- LuF3 (space group Pm-3m): HSE06@PBE theoretical band gap 9.23 eV
- CuGaSe4Zn2 (space group Amm2, No. 38): MACE-MPA-0 (machine-learned potential) lowest optical phonon at the zone centre (negative if imaginary) 46.42 cm⁻¹
- Al5IrTa2 (space group C2/m, No. 12): HSE06 volume 15.8 Å³ per atom
- CdN2Zr (space group I41/amd, No. 141): HSE06 theoretical smallest direct gap 2.725 eV